According to r2SCAN on r2SCAN+rVV10 geometries, a C atom (bonded to O and Co; one of 5 alike) of intact adsorbed dicobalt hexacarbonyl tert-butylacetylene on bare monoclinic ZrO2(-111) (coverage 0.75 per nm²) (remark: at best metastable, as a reacted form is lower) has a Bader charge on C in the ground state of 1.01 e and a range (max − min) of C 1s shifts over like atoms in the initial-state approximation of 0.49 eV.

At the r2SCAN on r2SCAN+rVV10 geometries level, a C atom (bonded to 3 H and Al; C-Al 1.94 Å) of intact adsorbed AlHMe2 on bare Ir(111) surface (θ = 0.98 nm⁻²) (remark: at best metastable, as a reacted form is lower) shows a Bader charge on C in the ground state of -0.81 e, a Bader charge on core-ionised C, counting the hole's positive charge of -1.41 e and a screening electrons gained by the adsorbate with the core hole (Bader count, which overstates charge transfer) of 0.32.

At the r2SCAN on r2SCAN+rVV10 geometries level, a C atom (bonded to 3 H and O; one of 3 alike) of intact adsorbed PO(OMe)3 on bare Cu(111) surface (θ = 1.14 nm⁻²) (remark: the hole is probably overscreened in this small cell) shows a Bader charge on core-ionised C, counting the hole's positive charge of -0.67 e and a screening electrons gained by the adsorbate with the core hole (Bader count, which overstates charge transfer) of 0.51.

According to r2SCAN on r2SCAN+rVV10 geometries, a C atom (bonded to 2 H, C and Zn, and to Hf of the surface) of intact adsorbed ZnEt2 on bare m-HfO2(001) surface (θ = 0.95 nm⁻²) (remark: the surface is metastable, as it has a lower form) has a Bader charge on C in the ground state of -0.51 e, a Bader charge on core-ionised C, counting the hole's positive charge of -1.25 e and a screening electrons gained by the adsorbate with the core hole (Bader count, which overstates charge transfer) of 0.25.

According to r2SCAN on r2SCAN+rVV10 geometries, a C atom (in a molecule with no bond to the surface; bonded to H, C and N; one of 2 alike) of intact adsorbed 1,3-dimethylimidazol-2-ylidene on Si(100)-2×1 surface saturated with H–Si–Si–OH dimers, all oriented the same way within a row (θ = 0.85 nm⁻²) (remark: the surface is metastable, as it has a lower form; at best metastable, as a reacted form is lower) has a Bader charge on C in the ground state of 0.52 e, a Bader charge on core-ionised C, counting the hole's positive charge of -0.79 e and a screening electrons gained by the adsorbate with the core hole (Bader count, which overstates charge transfer) of 0.11.

According to r2SCAN on r2SCAN+rVV10 geometries, a C atom (bonded to 3 H and Pt; C-Pt 2.03 Å; one of 2 alike) of intact adsorbed Pt(MeCp)Me3 on bare (0001) face of beta-Si3N4 (θ = 0.67 nm⁻²) (remark: the surface is metastable, as it has a lower form; partly dissociated, with a bond stretched by over 18%; at best metastable, as a reacted form is lower) has a Bader charge on C in the ground state of -0.11 e, a Bader charge on core-ionised C, counting the hole's positive charge of -1.05 e, a screening electrons gained by the adsorbate with the core hole (Bader count, which overstates charge transfer) of 0.16 and a range (max − min) of C 1s shifts over like atoms in the initial-state approximation of 0.36 eV.

According to r2SCAN on r2SCAN+rVV10 geometries, a C atom (in C2H6Al; bonded to 3 H and Al; one of 2 alike) of the adsorbed product of the step O-H* + AlMe3 → O-AlMe2* + CH4 on α-quartz SiO2(0001) with 9.7 geminal silanols per nm² (coverage 0.70 per nm²) (remark: the product may have lower forms) has a Bader charge on C in the ground state of -0.67 e, a Bader charge on core-ionised C, counting the hole's positive charge of -1.35 e, a screening electrons gained by the adsorbate with the core hole (Bader count, which overstates charge transfer) of 0.08 and a range (max − min) of C 1s shifts over like atoms in the initial-state approximation of 0.07 eV.

At the r2SCAN on r2SCAN+rVV10 geometries level, a C atom (in C11H10Co2O5; bonded to 2 C and 2 Co) of the adsorbed product of the step CCTBA → CO* + C11H10Co2O5* (CCTBA dissociates at its Co-C bond) on bare Co(0001) (coverage 1.19 per nm²) (remark: the product may have lower forms) shows a Bader charge on C in the ground state of -0.23 e, a Bader charge on core-ionised C, counting the hole's positive charge of -1.20 e and a screening electrons gained by the adsorbate with the core hole (Bader count, which overstates charge transfer) of 0.93.

According to r2SCAN on r2SCAN+rVV10 geometries, a C atom (in C5O5W; bonded to O and W; C-O 1.15 Å, C-W 2.04 Å; one of 4 alike) of the adsorbed product of the step W(CO)6 → W(CO)5* + CO on hydroxylated alpha-phase Al2O3 (0001) with 15.3 × 10¹⁴ bridging OH groups per cm² (θ = 0.73 nm⁻²) (remark: the product may have lower forms) has a Bader charge on C in the ground state of 0.84 e, a Bader charge on core-ionised C, counting the hole's positive charge of 0.29 e, a screening electrons gained by the adsorbate with the core hole (Bader count, which overstates charge transfer) of 0.14 and a range (max − min) of C 1s shifts over like atoms in the initial-state approximation of 0.11 eV.

According to r2SCAN on r2SCAN+rVV10 geometries, a C atom (bonded to O and W; one of 6 alike) of intact adsorbed W(CO)6 on clean anatase-TiO2(101) slab (θ = 0.86 nm⁻²) has a Bader charge on C in the ground state of 0.89 e, a Bader charge on core-ionised C, counting the hole's positive charge of 0.35 e, a screening electrons gained by the adsorbate with the core hole (Bader count, which overstates charge transfer) of 0.08 and a range (max − min) of C 1s shifts over like atoms in the initial-state approximation of 0.15 eV.

According to r2SCAN on r2SCAN+rVV10 geometries, a C atom (bonded to 3 H and C; one of 8 alike) of intact adsorbed Hf(NEt2)4 on Ru(0001) surface with a 1/4 ML p(2×2) oxygen adlayer in hcp hollow sites (θ = 0.57 nm⁻²) (remark: the hole is probably overscreened in this small cell; a charge-transfer final state, so the main line may lie higher) has a Bader charge on core-ionised C, counting the hole's positive charge of -1.07 e and a screening electrons gained by the adsorbate with the core hole (Bader count, which overstates charge transfer) of 0.52.

According to r2SCAN on r2SCAN+rVV10 geometries, a C atom (in CH3AlCl; bonded to 3 H and Al) of reacted AlMe2Cl (split into CH3AlCl (on Ga and N) and CH3 (on Ga)) on bare, unpassivated (10-10) GaN (θ = 1.01 nm⁻²) (remark: other products may be lower) has a Bader charge on C in the ground state of -0.72 e, a Bader charge on core-ionised C, counting the hole's positive charge of -1.39 e and a screening electrons gained by the adsorbate with the core hole (Bader count, which overstates charge transfer) of 0.19.